Simulation summary

La2InTe (lanthanum indium telluride) (space group R-3m, rhombohedral)
functional: SCAN+rVV10
formation energy from the elements: -1.2 eV atom⁻¹